{"formula": "MgAuIn", "sg": "P-62m", "case": "neutral Au-on-Mg antisite, 27-atom cell", "xc": "SCAN+rVV10", "density of states N(E) averaged over approximately E_F ± 0.4 eV [states/eV per atom]": 0.297}
{"formula": "K2TiFeO6", "sg": "#99", "xc": "HSE06", "density of states N(E) averaged over approximately E_F ± 0.4 eV [states/eV per atom]": 0.091, "spin polarization near the Fermi level [%]": 39.67, "highest spin magnetic moment among all atomic sites [Bohr magnetons]": 2.472}
{"formula": "Nb3MoRu2", "sg": "#123", "case": "neutral Nb on the Ru site, 24 atoms/cell", "xc": "PBEsol", "density of states N(E) averaged over approximately E_F ± 0.4 eV [states/eV per atom]": 0.661}
{"formula": "MnPd6In", "sg": "#123", "xc": "r2SCAN", "density of states N(E) averaged over approximately E_F ± 0.4 eV [states/eV per atom]": 0.738, "spin polarization near the Fermi level [%]": -8.22, "highest spin magnetic moment among all atomic sites [Bohr magnetons]": 4.229}